First-principles data

## HfTaC2 [No. 166], -0.5% biaxial strain parallel to (0001)
DFT-PBE results
out-of-plane strain ε_⊥ for the (0001) orientation: 0.292 %

## 6H-CdI2 [No. 164], +1.5% biaxial strain parallel to (0001)
PBE+D3(BJ) results
out-of-plane strain ε_⊥ for the (0001) orientation: -1.190 %

## wurtzite InN [P63mc], -0.75% biaxial strain in the (0001) plane
DFT-PBEsol results
out-of-plane strain ε_⊥ for the (0001) orientation: 0.592 %

## phenacite-type Ge3N4, -1.2% biaxial strain parallel to (0001)
DFT-PBEsol results
out-of-plane strain ε_⊥ for the (0001) orientation: 0.591 %

## Pb2SnTiO6 [No. 160], +1% biaxial strain parallel to (0001)
DFT-PBE results
out-of-plane strain ε_⊥ for the (0001) orientation: -0.602 %

## ilmenite-type MnSnO3, -1.5% biaxial strain parallel to (0001)
DFT-PBEsol results
out-of-plane strain ε_⊥ for the (0001) orientation: 1.694 %

## calcite-type ScBO3 [R-3c], +1.2% biaxial strain in the (0001) plane
DFT-PBE results
out-of-plane strain ε_⊥ for the (0001) orientation: -1.216 %

## Li2TaNbO6 [R3], +1% biaxial strain in the (0001) plane
DFT-PBE results
out-of-plane strain ε_⊥ for the (0001) orientation: -0.559 %

## Sn2Pt2S7Se [P3m1], -0.75% biaxial strain in the (0001) plane
PBE+D3(BJ) results
out-of-plane strain ε_⊥ for the (0001) orientation: 1.071 %

## MoWS4 [No. 187], -0.5% biaxial strain parallel to (0001)
PBE+D3(BJ) results
out-of-plane strain ε_⊥ for the (0001) orientation: 0.168 %

## Sc2GaAlN4 [No. 156], +0.8% biaxial strain parallel to (0001)
DFT-PBEsol results
out-of-plane strain ε_⊥ for the (0001) orientation: -0.901 %

## GaAlO3 [No. 148], -0.8% biaxial strain parallel to (0001)
DFT-PBE results
out-of-plane strain ε_⊥ for the (0001) orientation: 0.471 %